Calculated properties

formula  space group  system  functional  remark  d$_{min}$(Nb–first shell) [angstrom]
TiNb$_{11}$  Cmmm, No. 65  -3% strain applied along the [100] axis  DFT (r2SCAN)  doubtful: the k-mesh, or the interpolation on it, may be too coarse  2.793